- In4As3P (Pmm2): GW (G0W0@r²SCAN) calculated VBM–CBM gap 0.6 eV
- PbSbO(PO4) (P-1): r2SCAN volume per atom 15 Å3/atom
- rhombohedral GeI2La2 (R-3m, rhombohedral): r²SCAN+rVV10 ΔE(VB1–VB2) 0.00 eV
- C6H14CuO8 (P21/c): r²SCAN+rVV10 O 2p orbital occupancy per atom 4.7, occupied O 2p band center relative to the valence band maximum -4.44 eV